DFT results

rMS-RPBEl run on ZrFe4SiGe (space group Cmmm) (remark: doubtful: it includes the strain energy of another functional's geometry) finished: ΔEf = -0.4 eV/atom